Calculated properties

Formula	Theory	Remark	Result
film of TiTc(111) (Pm-3m) on Ba4As2O(001) (I4/mmm)	r²SCAN+rVV10	this method failed a lab check: work of separation	work of separation W_sep 1.65 J m-2
Pnma BaI2(101) on C2/c Nb2O5(100)	r²SCAN+rVV10	-	work of separation W_sep 0.484 J m-2; shortest interfacial contact distance 2.64 Å; interface dipole potential 0.00270 eV
film of LaRh(010) (Cmcm) on NiSi2(110) (Fm-3m), lattice match 2	r²SCAN+rVV10	-	work of separation W_sep 2.16 J m-2; shortest interfacial contact distance 2.39 Å; work function of LaRh minus that of NiSi2 -1.83 eV
I41/a HfGeO4(001) on P4/mmm K2PdCl4(001)	r²SCAN+rVV10	-	work of separation W_sep 0.217 J m-2; shortest interfacial contact distance 2.78 Å; interface dipole potential 0.477 eV
film of Rb2S5(001) (P2_12_12_1) on InSe(0001) (P6_3/mmc)	r²SCAN+rVV10	-	work of separation W_sep 0.215 J m-2; shortest interfacial contact distance 3.46 Å; interface dipole potential -0.254 eV
film of PtSn(10-10) (P6_3/mmc) on FeCo(110) (Pm-3m)	r²SCAN+rVV10	-	work of separation W_sep 2.80 J m-2; shortest interfacial contact distance 2.51 Å; work function of PtSn minus that of FeCo -0.504 eV
TiN(001) in contact with X1 oxyorthosilicate-structured La2SiO5(100)	r²SCAN+rVV10	this method failed a lab check: a work of adhesion's change between two substrates	work of separation W_sep 1.16 J m-2; work of adhesion (limited to the metal's work of cohesion) 1.16 J m-2; contact angle θ 111 degrees
film of Ag2BaS2(0001) (P-3m1) on MoSe2(0001) (P6_3/mmc)	r²SCAN+rVV10	-	work of separation W_sep 0.499 J m-2; shortest interfacial contact distance 2.87 Å; interface dipole potential 0.329 eV
film of In(001) (I4/mmm) on ThSe(100) (Fm-3m)	r²SCAN+rVV10	-	work of separation W_sep 1.09 J m-2; shortest interfacial contact distance 3.35 Å; work function of In minus that of ThSe 1.40 eV
P-4m2 AlInP2(100) [zincblende (110)] on Cmc21 Ag2GeS3(100)	r²SCAN+rVV10	-	work of separation W_sep 0.666 J m-2; shortest interfacial contact distance 2.16 Å; interface dipole potential 0.273 eV
film of Y2GeO5(10-1) (C2/c) on P(010) (Cmce), lattice match 2	r²SCAN+rVV10	-	work of separation W_sep 0.378 J m-2; shortest interfacial contact distance 2.84 Å; interface dipole potential 0.496 eV
TiN(001) in contact with TiO2-terminated cubic perovskite-structured BaTiO3(001)	r²SCAN+rVV10	this method failed a lab check: a work of adhesion's change between two substrates	work of separation W_sep 1.74 J m-2; work of adhesion (limited to the metal's work of cohesion) 1.74 J m-2; contact angle θ 91.4 degrees
film of V2B3(010) (Cmcm) on WSe2(0001) (P6_3/mmc)	r²SCAN+rVV10	this method failed a lab check: work of separation	work of separation W_sep 1.57 J m-2
film of SrGeTeO6(11-20) (P312) on LiF(100) (Fm-3m)	r²SCAN+rVV10	-	work of separation W_sep 0.683 J m-2; shortest interfacial contact distance 1.86 Å; interface dipole potential 1.26 eV
Cc Cu2GeS3(010) on F-43m ZnS(110)	r²SCAN+rVV10	-	work of separation W_sep 1.29 J m-2; shortest interfacial contact distance 2.29 Å; interface dipole potential 0.435 eV
Cd(0001) in contact with SiO2(110) (rutile type)	r²SCAN+rVV10	this method failed a lab check: a work of adhesion's change between two substrates	work of separation W_sep 0.480 J m-2; work of adhesion (limited to the metal's work of cohesion) 0.480 J m-2; contact angle θ 87.4 degrees
film of Cr3C2(001) (Pnma) on Bi2OS2(001) (P4/nmm)	r²SCAN+rVV10	this method failed a lab check: work of separation	work of separation W_sep 2.56 J m-2
P63/mmc AuSn(10-10) on Ibam SiSe2(010), fit 3	r²SCAN+rVV10	this method failed a lab check: work of separation	work of separation W_sep 0.256 J m-2
Cmc21 Ge2ON2(110) on R-3c Al2O3(11-23), fit 2	r²SCAN+rVV10	-	work of separation W_sep 1.96 J m-2; shortest interfacial contact distance 1.78 Å; interface dipole potential 1.03 eV
P-3m1 Mg3Sb2(10-11) on Imma Zn2SnO4(001) [spinel (100)]	r²SCAN+rVV10	-	work of separation W_sep 1.54 J m-2; shortest interfacial contact distance 1.98 Å; interface dipole potential -0.168 eV
Cu3Au(111) in contact with antifluorite-structured Na2O(111)	r²SCAN+rVV10	this method failed a lab check: a work of adhesion's change between two substrates	work of separation W_sep 0.590 J m-2; work of adhesion (limited to the metal's work of cohesion) 0.589 J m-2; contact angle θ 130 degrees
film of Y3Ge4(001) (Cmcm) on AlInN2(010) (Pmc2_1) [wurtzite (10-10)]	r²SCAN+rVV10	this method failed a lab check: work of separation	work of separation W_sep 2.31 J m-2
film of NbGe2(0001) (P6_222) on Mg(0001) (P6_3/mmc)	r²SCAN+rVV10	-	work of separation W_sep 1.80 J m-2; shortest interfacial contact distance 2.61 Å; work function of NbGe2 minus that of Mg 0.471 eV
R-3m KLuS2(10-14) on I-42d AgAlTe2(110)	r²SCAN+rVV10	-	work of separation W_sep 0.448 J m-2; shortest interfacial contact distance 2.27 Å; interface dipole potential -1.31 eV
film of HfO2(10-1) (P2_1/c) on La2O2Se(01-11) (P-3m1)	r²SCAN+rVV10	-	work of separation W_sep 1.38 J m-2; shortest interfacial contact distance 2.08 Å; interface dipole potential 1.19 eV
film of CaMg2As2(0001) (P-3m1) on Xe(111) (Fm-3m)	r²SCAN+rVV10	-	work of separation W_sep 0.171 J m-2; shortest interfacial contact distance 3.35 Å; interface dipole potential 0.872 eV
film of CsF(100) (Fm-3m) on InN(11-20) (P6_3mc)	r²SCAN+rVV10	-	work of separation W_sep 0.868 J m-2; shortest interfacial contact distance 2.31 Å; interface dipole potential -3.20 eV
film of Pt(111) (Fm-3m) on Na2Se(111) (Fm-3m)	r²SCAN+rVV10	this method failed a lab check: work of separation	work of separation W_sep 0.786 J m-2
film of Th2N2Te(101) (I4/mmm) on Ge(111) (Fd-3m)	r²SCAN+rVV10	-	work of separation W_sep 1.10 J m-2; shortest interfacial contact distance 1.93 Å; interface dipole potential -2.00 eV
film of Hf3Si2(100) (P4/mbm) on W(100) (Im-3m)	r²SCAN+rVV10	-	work of separation W_sep 5.14 J m-2; shortest interfacial contact distance 2.59 Å; work function of Hf3Si2 minus that of W -0.903 eV
film of SrSe(100) (Fm-3m) on Ba2ZnBi2(010) (Ibam)	r²SCAN+rVV10	-	work of separation W_sep 0.442 J m-2; shortest interfacial contact distance 3.43 Å; interface dipole potential -0.122 eV
Bi(0001) in contact with ζ-Fe2N-structured Mo2C(111)	r²SCAN+rVV10	-	work of separation W_sep 1.92 J m-2; work of adhesion (limited to the metal's work of cohesion) 0.622 J m-2; contact angle θ 0 degrees; interfacial separation 1.42 Å